amorphous InGaZnO4, H atom (neighbours Zn at 1.79 Å (which has 4 O), In at 1.97 Å (4 O); nearest O at 2.63 and 2.71 Å) at interstitial H (charge -1; as H on metal; nearest metals Zn at 1.8 Å, In at 2.0 Å, Ga at 2.8 Å, Ga at 3.1 Å and In at 3.2 Å) by HSE06 on r2SCAN geometries (remark: such values missed their lab check, which had only other elements; a learned potential made the glass; usually not the lowest form at this charge) => ²H QCC (C_Q) 0.056 MHz, quadrupolar asymmetry parameter ηQ 0.12